formula & space group & functional & remark & maximum zone-center phonon frequency (no LO-TO splitting) [cm-1] \\
\hline
CN$_2$NbZr$_2$ & I4mm, tetragonal & MACE-MPA-0 (machine-learned potential) & without LO-TO splitting & 518 \\